DFT results

the reaction CH3Cl* → CH3* + Cl* on Al-terminated Ni2Al3(10-11) | rev-vdW-DF2 | length of the breaking C-Cl bond in the transition state: 2.24 angstrom | magnitude of the imaginary vibrational wavenumber at the saddle point, slab kept rigid: 305 cm^-1 | Bader charge on the adsorbate in the transition state (net): -0.55 e | zero-point energy correction to the forward activation energy: -0.09 eV